## BiZn2Y5 (space group I4/mcm, #140)
r2SCAN results
energy cost of the most favourable interchange of two atoms of different species: 0.95 eV

## TeSO4 (space group Cc), Ga on Te's site
r²SCAN, against HSE06's band edges results
peak emission energy Eem of the defect: 1.54 eV
defect capture barrier Eb (classical): 0.41 eV

## La2Ni2Ag (space group Immm)
r²SCAN+rVV10 results
volume: 20.8 Å^3/atom

## hafnium indium carbide MAX phase (space group P6_3/mmc, #194)
a learned potential, on slabs that it relaxed and DFT didn't results
Wulff-averaged surface energy from slabs optimized by a machine learning interatomic potential without DFT relaxation: 2.18 J/m^2
percentage area of the dominant form in the equilibrium habit, from slabs optimised with a machine-learned interatomic potential and not DFT: 42 %
Wulff shape flatness (MLIP-relaxed slabs, no DFT relaxation): 1
elongation of the Wulff polyhedron based on surface slabs relaxed by a machine-learned force field instead of DFT: 1.01
sphericity of the equilibrium crystal shape from slabs relaxed with a machine-learning potential rather than DFT: 0.93

## Pt3La2Si (space group Pmm2, #25), (111) slab
r2SCAN results
surface energy per unit area: 1.02 J/m^2

## InGe2SbTe5 (space group P3m1)
HSE06 with spin-orbit coupling results
difference between the direct and fundamental band gaps (HSE06+SOC): 0.17 eV
Eg(HSE06) − Eg(HSE06+SOC): 0.16 eV

## Bi2CoSc6 (space group P-62m, #189), (10-10) slab
r2SCAN results
non-dissociative NH3 adsorption energy with the r2SCAN functional: -0.98 eV

## Rb3Nb(O2)4 (space group I-42m)
HSE06 results
calculated band gap Eg: 4.67 eV